Task: estimate the PBEsol result for the Ni-Ag-Sn compound Ni<sub>2</sub>AgSn<sub>4</sub> in R-3m, #166.
Answer: min. optical phonon freq. at Γ (imag. as negative) 65.12 1/cm

Q: What does MACE-MPA-0 (machine-learned potential) give for sodium beryllium phosphide (NaBeP) in P-6m2, #187?
A: The min. optical phonon freq. at Γ (imag. as negative) is 135.2 1/cm.

Task: estimate the PBEsol result for the Mg-Ag-Zn-Ga compound MgAg<sub>3</sub>ZnGa in P2<sub>1</sub>/m, #11.
Answer: min. optical phonon freq. at Γ (imag. as negative) 50.81 1/cm

Task: estimate the PET-OMat-S (machine-learned potential) result for titanium molybdenum carbide (Ti<sub>3</sub>MoC<sub>4</sub>) in I4/mmm, #139.
Answer: min. optical phonon freq. at Γ (imag. as negative) 226.7 1/cm

Q: What does r²SCAN give for the Co-Zn-Ga compound Co<sub>2</sub>Zn<sub>2</sub>Ga in P4/mbm, #127?
A: The min. optical phonon freq. at Γ (imag. as negative) is 89.66 1/cm.

Q: What does PET-OMat-S (machine-learned potential) give for the Sr-Ni-Al compound SrNiAl<sub>2</sub> in Cmcm, #63?
A: The min. optical phonon freq. at Γ (imag. as negative) is 79.42 1/cm.

Q: What does r²SCAN give for cadmium zinc oxide (Cd<sub>4</sub>ZnO<sub>5</sub>) in R3m, #160?
A: The min. optical phonon freq. at Γ (imag. as negative) is 26.26 1/cm.

Task: estimate the PET-OMat-S (machine-learned potential) result for Ti2Pt3Cu3 in R32.
Answer: min. optical phonon freq. at Γ (imag. as negative) 55.72 1/cm

Task: estimate the SevenNet-0 (machine-learned potential) result for hafnium niobium carbide (HfNb<sub>5</sub>C<sub>4</sub>) in C2/m, #12.
Answer: min. optical phonon freq. at Γ (imag. as negative) 108.0 1/cm

Q: What does r²SCAN give for manganese zinc carbide (Mn<sub>2</sub>ZnC) in R3m, #160 (remark: doubtful)?
A: The min. optical phonon freq. at Γ (imag. as negative) is 109.0 1/cm.

Task: estimate the PBEsol result for Cd3Zn2Te5 in I-4m2.
Answer: min. optical phonon freq. at Γ (imag. as negative) 30.54 1/cm

Task: estimate the PET-OMAD-S (machine-learned potential) result for the Hf-Au-In compound HfAuIn in Cmcm, #63.
Answer: min. optical phonon freq. at Γ (imag. as negative) 44.48 1/cm

Q: What does MACE-MPA-0 (machine-learned potential) give for the Mg-Hf-Ni compound MgHf<sub>2</sub>Ni<sub>2</sub> in P4/mbm, #127?
A: The min. optical phonon freq. at Γ (imag. as negative) is 57.51 1/cm.

Q: What does PBEsol give for Ba3IrO6 in C2/m (remark: not the ground state)?
A: The min. optical phonon freq. at Γ (imag. as negative) is 68.09 1/cm.

Task: estimate the PET-OMat-S (machine-learned potential) result for SrGeV<sub>2</sub>O<sub>8</sub> in C2/m, #12.
Answer: min. optical phonon freq. at Γ (imag. as negative) 46.94 1/cm

Q: What does EAM (force field) give for the Ta-W-Mo compound Ta<sub>4</sub>W<sub>3</sub>Mo<sub>4</sub> in C2/m, #12?
A: The min. optical phonon freq. at Γ (imag. as negative) is 55.07 1/cm.

Task: estimate the PBEsol result for cesium thallium antimonide (Cs<sub>2</sub>TlSb) in P2<sub>1</sub>/m, #11.
Answer: min. optical phonon freq. at Γ (imag. as negative) 21.58 1/cm

Task: estimate the PBEsol result for magnesium cadmium oxide (MgCd<sub>4</sub>O<sub>5</sub>) in I4/m, #87.
Answer: min. optical phonon freq. at Γ (imag. as negative) 107.8 1/cm

Q: What does PBEsol give for the Sr-Ni-In compound SrNi<sub>4</sub>In<sub>2</sub> in I4/mcm, #140?
A: The min. optical phonon freq. at Γ (imag. as negative) is 64.18 1/cm.

Q: What does SevenNet-l3i5 (machine-learned potential) give for magnesium nickel arsenide (MgNi<sub>4</sub>As<sub>2</sub>) in P4<sub>2</sub>/mnm, #136?
A: The min. optical phonon freq. at Γ (imag. as negative) is 55.04 1/cm.

Task: estimate the PBEsol result for rubidium lutetium fluoride (Rb<sub>3</sub>LuF<sub>6</sub>) in C2/m, #12.
Answer: min. optical phonon freq. at Γ (imag. as negative) 22.32 1/cm

Task: estimate the PBEsol result for Ba5Mg4In4 in C2/m (remark: doubtful: it relaxed to a cell whose proportions differ from the given one's by over 8%).
Answer: min. optical phonon freq. at Γ (imag. as negative) 35.25 1/cm

Q: What does PET-OMAD-S (machine-learned potential) give for TaNbW2 in Fm-3m?
A: The min. optical phonon freq. at Γ (imag. as negative) is 134.7 1/cm.

Q: What does EAM (force field) give for the Ag-Cu compound Ag<sub>3</sub>Cu in R-3m, #166?
A: The min. optical phonon freq. at Γ (imag. as negative) is 29.48 1/cm.